Calculated properties

Calculations on BaF2 (No. 194) (under 8 GPa) with DFT (PBEsol) yield an electron effective mass of 0.55 m_e.

With DFT (PBEsol), we obtain for Y3Ru2Al (No. 123) (fixed Y3Ru2In cell) a bulk elastic modulus of 80 GPa.

Measurements on unstrained Sc2Se3 (Fddd) find a band gap of 2.13 eV. With GLLB-SC, we obtain for Sc2Se3 (No. 70) ((001) plane strained biaxially by -1%) a calculated direct gap Eg,dir of 1.588 eV.

In experiments on unstrained TiIr (phase not stated), the band gap is 0 eV (a metal, no gap). With DFT (LDA), we obtain for L10 TiIr ([001], [100] shear strain component = +3.6%) a calculated Eg of 0.00 eV.